Formula  Case  Method  F_restoring on SiF3 at t = 14.8 fs [eV/Å]  F_restoring on SiF3 at t = 31.3 fs [eV/Å]  F_restoring on SiF3 at t = 50.8 fs [eV/Å]  F_restoring on SiF3 at t = 73.3 fs [eV/Å]  F_restoring on SiF3 at t = 101.8 fs [eV/Å]
HF-modified H-Si(110) (originally one H on each top Si, 2.4 HF/nm² added)  recoil ejection of SiF3 from the surface, 5.433 eV of recoil energy imparted along the outward normal to the entire SiF3 moiety, attached via 1 Si–Si bond with its Si lying 0.95 Å beneath the topmost atom, 1.25 nm² simulation cell, 0 K, single run  r2SCAN molecular dynamics  2.03  2.29  1.95  1.81  0.89